DFT results

chlorine substituting for oxygen in amorphous InGaZnO₄, charge -1, as a chloride ion, with two electrons trapped near it, with Cl bonded to In at 2.50 Å, In at 2.74 Å / DFT (r2SCAN) (remark: a learned potential made the glass) / highest harmonic frequency from a partial Hessian of the defect atoms only 257 cm^-1 / QTAIM charge of that Cl atom -0.65 e